DFT results

At the HSE06 on r2SCAN+rVV10 geometries level, antipolar orthorhombic (Pbca) ZrO2 with Li on 6.25% of the cation sites and compensating vacancies on 4.69% of the O sites (stress-free, one quasi-random Zr30Li2O61 cell) (remark: not checked against measurements) shows an energy relative to the monoclinic phase of 59.8 meV per formula unit.

At the HSE06 on r2SCAN+rVV10 geometries level, tetragonal (P42/nmc) Hf0.5Zr0.5O2 with Sn on 37.5% of the cation sites (stress-free, one quasi-random Sn12Hf10Zr10O64 cell) (remark: the same calculation in r2SCAN+rVV10 missed its lab check; the monoclinic phase is strongly distorted) shows an energy relative to the monoclinic phase of 76.5 meV per formula unit.

At the r2SCAN+rVV10 level, antipolar orthorhombic (Pbca) ZrO2 with Si on 12.5% of the cation sites, with the dopants filling adjacent cation planes in turn, normal to the polar phase's c axis (σ = 0, Zr₂₈Si₄O₆₄ supercell) (remark: not checked against measurements; the monoclinic phase is strongly distorted) shows an energy relative to the monoclinic phase of 65.8 meV per formula unit.

According to r2SCAN+rVV10, antipolar orthorhombic (Pbca) Hf0.5Zr0.5O2 with Ti on 37.5% of the cation sites (stress-free, one quasi-random Ti12Hf10Zr10O64 cell) (remark: not checked against measurements) has an energy relative to the monoclinic phase of 62.1 meV per formula unit.

At the LDA level, antipolar o-HfO₂ (Pbca) with Si substituted at 12.5% of the cation sites (zero external stress, random alloy modelled by one Hf₂₈Si₄O₆₄ SQS) (remark: not checked against measurements; the monoclinic phase is strongly distorted) shows an energy relative to the monoclinic phase of 91.3 meV per formula unit.

At the PBEsol level, silicon-doped Hf₀.₅Zr₀.₅O₂, orthorhombic, space group Pbcn (No. 60), 18.8% cation-site doping (zero external stress, random alloy modelled by one Hf₁₃Zr₁₃Si₆O₆₄ SQS) (remark: not checked against measurements; the monoclinic phase is strongly distorted) shows an energy relative to the monoclinic phase of 47.6 meV per formula unit.